First-principles data

bare Pnma-NiSi(010) (shortest cell edge along b), Cl atom (bonded to P) of intact adsorbed PCl3, coverage 0.89 × 10¹⁴ cm⁻² by RPBE ΔSCF on r2SCAN+rVV10 geometries (remark: its lab check passed, but had no case like this; the thin slab distorts; the surface is metastable, as it has a lower form; at best metastable, as a reacted form is lower) → Cl 2p3/2 binding energy (referenced to the Fermi level, calibrated to one measured line) 198.66 eV
ruthenium aluminide (Pm-3m), Al-site Hf (Hf_Al) by DFT-r2SCAN (remark: not checked against measurements) → solution energy of Hf relative to bulk Hf and bulk Al -0.32 eV
Si3H8/Cl-covered δ-Ni2Si(100) (b < a < c, Ni-terminated, 5.7 Cl/nm²), surface cell area 1.05 nm² by r2SCAN+rVV10//rev-vdW-DF2 (remark: the same calculation in rev-vdW-DF2 missed its lab check on clean surfaces; an adsorbed state may be short-lived; it may split as it lands) → adsorption energy E_ads (negative = bound) -1.85 eV
hydroxylated anatase TiO2(001) at a terminal OH coverage of 4.7 nm⁻², N atom (bonded to 2 C and Si, and to Ti of the surface) of intact adsorbed trimethyl(pyrrolidino)silane, coverage 0.78 × 10¹⁴ cm⁻² by r2SCAN ΔSCF on r2SCAN+rVV10 geometries (remark: its lab check passed, but had no case like this; the real surface's full reconstruction is left out; at best metastable, as a reacted form is lower) → N 1s binding energy (referenced to the vacuum level of the adsorbate-free surface, calibrated to one measured line) 403.88 eV
titanium aluminide (P4/mmm), randomly distributed N interstitials, defect-to-lattice-site ratio 5.9:100 by DFT-PBEsol → root-mean-square displacement of atoms from their ideal lattice positions 0.06 Å, largest principal strain against the equal-volume perfect lattice in any cell, good to 2 points 2.8 %, mean number of aluminum neighbours around an interstitial 2, mean number of titanium neighbours around an interstitial 4
amorphous InGaZnO4, O atom (bonded to 2 In and 1 Ga; 3.54 Å from the defect) at an O vacancy holding one H (charge -1; as H on metal; the missing O was bonded to 2 Ga and 1 Zn; nearest metals Ga at 1.4 Å, Zn at 1.9 Å, Ga at 2.3 Å, Ga at 3.0 Å and Zn at 3.4 Å) by HSE06 on r2SCAN geometries (remark: such values missed their lab check; a learned potential made the glass; it may ionize in a larger cell; metals trap two of the electrons, and in HSE06 such forms are almost never as stable as charge +1) → ¹⁷O NMR quadrupolar coupling parameter C_Q 4.71 MHz
zincblende SiGe, vacancy–Sb defect pair (V_Si–Sb_Si), alloy with ordered site occupancy, spin-only moment 1 μ_B at charge state 0, 2 μ_B at charge state -1 by DFT-HSE06 (remark: the same atoms are lower as another defect; the spin is unsure; such values missed their lab check) → emission FWHM at 0 K for electron capture in charge state 0 0.09 eV, free-to-bound emission linewidth at 0 K (hole capture in charge state -1) 0.08 eV
a shorted capacitor of polar (Pca21) ZrO2 (111) between Ru(0001) electrodes, 6 cation planes thick, hcp Ru strained to fit the film, abrupt single-domain model, polarization counted from cubic fluorite, polarized from bottom to top, with one O vacancy just under cation plane 2 from the bottom (by its place in the cubic fluorite), on a site that is fourfold in the bulk, one per 46 Å², neutral cell, planes counted from the interface that the polarization points away from by r2SCAN+rVV10 (remark: not checked against measurements; the defect may be spread over several sites) → layer-resolved out-of-plane cation–anion polar shift (cation layer 1) -0.23 Å, layer-resolved out-of-plane cation–anion polar shift (cation layer 2) 0.03 Å, layer-resolved out-of-plane cation–anion polar shift (cation layer 3) 0.10 Å, layer-resolved out-of-plane cation–anion polar shift (cation layer 4) 0.14 Å, layer-resolved out-of-plane cation–anion polar shift (cation layer 5) 0.15 Å, layer-resolved out-of-plane cation–anion polar shift (cation layer 6) 0.20 Å
theta-alumina, Zr at an interstitial site (Zr_i), at the global minimum of its migration energy profile by DFT-r2SCAN (remark: a rival form or path lies close; not checked against measurements) → lowest principal value of the elastic dipole tensor for q = +2, EF = E_VBM (positive = expansive) 25.8 eV, middle of the three eigenvalues of the elastic dipole P, charge state q = +2, Fermi level pinned at the VBM, P > 0 for expansion 32.3 eV, largest eigenvalue of the defect force-dipole tensor at charge +2, with the Fermi level at the valence band edge (positive when the defect expands the lattice) 37.1 eV
β-Si3N4 (P63/m), Hf on Si's site next to Mg on Si's site, charge -1, spin 1/2, about Cs symmetry, nucleus: N with 1 Si at 1.69 Å, 1 Hf at 1.98 Å and 1 Mg at 2.01 Å, with the most spin by r2SCAN on HSE06 geometries (remark: in a test radical the isotropic part was over 25% off the all-electron value) → ¹⁴N isotropic hyperfine coupling constant 38.0 MHz, ¹⁴N anisotropic hyperfine constant b (A∥ = a + 2b) 33.2 MHz
zincblende gallium phosphide, vacancy–Cd defect pair (V_P–Cd_Ga), charge -2, atom: Cd with 3 P at 2.59 to 2.74 Å and 3 Ga at 2.74 to 3.19 Å, part of the defect by DFT-r2SCAN → ground-state partial charge on cadmium from Bader analysis 0.50 e
anatase-type TiO2 with 3 B on the Ti sublattice and 1 B in interstitial positions per 12 formula units, most stable of the configurations tested, unstressed, P1 space group, axes in the ideal anatase setting with a ≤ b by PBEsol on r2SCAN+rVV10 geometries (remark: not checked against measurements) → mean Z*aa(O) -2.71 e, mean O BEC along b -2.55 e, mean Born effective charge Z*cc of O -2.27 e
single Ti atom adsorbed on Au(100) by r2SCAN+rVV10 (remark: this method missed its lab check on metal adatoms; the adatom is metastable, as it's lower once it enters or rearranges the surface; functionals disagree on its spin) → adsorption energy relative to the free atom (negative = bound) -4.454 eV
tetragonal SrTiO3 (I4/mcm), Os on Ti's site, charge 0, spin 1, about C1 symmetry, nucleus: O with 1 Ti at 1.89 Å, 1 Os at 2.00 Å and 3 Sr at 2.74 to 2.80 Å, 2.0 Å from the atom with the most spin by r2SCAN on HSE06 geometries (remark: some of the distortion may be the host's own; in a test radical the isotropic part was over 25% off the all-electron value) → Fermi contact hyperfine coupling a_iso of ¹⁷O -2.02 MHz, A_dip(¹⁷O) (A∥ = A_iso + 2A_dip) -2.39 MHz
the reaction Ti(N(CH3)2)Cl2* → Ti(N(CH3)2)Cl* + Cl* on Si/Ti-terminated Ti5Si3(0001) by optB88-vdW//rev-vdW-DF2 (remark: the same calculation in rev-vdW-DF2 missed its lab check; the program warned about an electronic state) → activation energy from the adsorbed reactant 0.44 eV
step CH3OH* → CH3* + OH* on the (321) surface of molybdenum precovered with 1.2 PhEt per nm², 1.67 nm² cell, PhEt: ethylbenzene by rev-vdW-DF2 (remark: this method missed its lab check on clean surfaces' barriers; the clean surface's cell may differ in width) → TS energy shift, covered minus clean surface, gas-referenced 0.11 eV
α-As2Te3 (C2/m), Au on As's site, on the 4i site with 6 Te neighbours at a mean 2.87 Å by DD-RSH-CAM (remark: this charge state isn't settled) → shortest Au–Te separation, defect charge +2 2.65 Å, magnitude of the Au displacement from its lattice site for defect charge +2 0.26 Å, shortest Au–Te separation, defect charge -2 2.63 Å, magnitude of the Au displacement from its lattice site for defect charge -2 1.39 Å
cluster of 3 Ta atoms on a MoTe2 monolayer, unreacted with the surface by DFT-PBEsol (remark: the same calculation in r2SCAN+rVV10 missed its lab check; rests on an intact structure that is metastable against reacting with the surface) → ΔE(upright or heaped − flat-lying) 1.02 eV
SiC (P63mc), N on Si's site at the C core of the basal 30° Shockley partial, 4H polytype, Burgers vector 1/3⟨1-100⟩, line along ⟨11-20⟩, glide plane (0001), core structure: glide set, with its core atoms paired along the line, one defect per 12.3 Å of line by DFT-r2SCAN (remark: not checked against measurements) → charge transition level ε(+1/0) at the dislocation core, relative to the bulk VBM 0.58 eV, charge transition level ε(0/-1) at the dislocation core, relative to the bulk VBM 1.71 eV, (+1/0) transition level above the bulk valence band maximum for the defect in bulk material 1.33 eV, (0/-1) transition level above the bulk valence band maximum for the defect in bulk material 1.83 eV
rs-BaO (16-f.u. supercell, 1 Ba replaced with Mg), SG R3m, σij = 0 by DFT-PBEsol (remark: not checked against measurements) → wavenumber of the lowest-lying optic mode at the Brillouin-zone centre (32-atom cell, no LO–TO splitting) 48 1/cm, highest optical phonon frequency at q = 0 (32-atom cell, no non-analytical correction) 482 1/cm
α-cristobalite SiO2(101) with 4.9 single silanols per nm², O atom (in C12H14O3Y; bonded to 2 O) of the adsorbed product of the step O-Y(MeCp)2* + O3 → O-Y(MeCp)(MeCpO3)* (earlier: Y(MeCp)3 binds at O-H and loses MeCp as MeCpH), coverage 0.61 per nm² by r2SCAN ΔSCF on r2SCAN+rVV10 geometries (remark: its lab check passed, but had no case like this; the product may have lower forms; less sure, as electrons probably drifted into a level that the hole pulls down) → O 1s binding energy (referenced to the vacuum level of the adsorbate-free surface, calibrated to one measured line) 539.83 eV, O 1s CLS relative to the substrate component 1.86 eV, final-state contribution to the O 1s core-level shift relative to the substrate peak -0.80 eV
Ru (Fm-3m), in biaxial tension in (110), equal strains in the plane, free along its normal by DFT-PBEsol (remark: past the first instability in r2SCAN) → average biaxial true stress at 4% equibiaxial strain 24.2 GPa, average biaxial true stress at 6% equibiaxial strain 32.7 GPa, average biaxial true stress at 8% equibiaxial strain 39.1 GPa, average biaxial true stress at 10% equibiaxial strain 43.5 GPa, average biaxial true stress at 12% equibiaxial strain 46.2 GPa, average biaxial true stress at 14% equibiaxial strain 47.5 GPa
H abstraction from NH3* by Me-amd* yielding NH2* and HMe-amd* on the (0001) surface of cobalt, HMe-amd: N,N'-dimethylacetamidine, Me-amd: N,N'-dimethylacetamidinate by r2SCAN+rVV10//rev-vdW-DF2 (remark: the same calculation in rev-vdW-DF2 missed its lab check) → ETS − EIS, with the reactants adsorbed separately as the initial state 1.04 eV
interstitial H near the interfaces of the ZrO2/SiO2/Si(001) structure, 2.4 Å into amorphous ZrO2 from interface 2 = first SiO2/ZrO2 boundary, +1 state bonded to 1 O, -1 state bonded to 2 Zr by DFT-HSE06 (remark: one site in one model; a metastable level; the H stays a proton, with its electrons on the stack's own atoms; this method missed its lab check) → ε(0/-1) − E_VBM, Si 0.19 eV, energy from the 0/-1 defect level up to the conduction band minimum of silicon 0.94 eV, 0/-1 CTL referenced to the VBM of amorphous SiO2 3.66 eV, energy from the 0/-1 transition level up to the amorphous SiO2 CBM 3.82 eV, 0/-1 CTL referenced to the VBM of amorphous ZrO2 3.32 eV, energy from the 0/-1 transition level up to the amorphous ZrO2 CBM 1.74 eV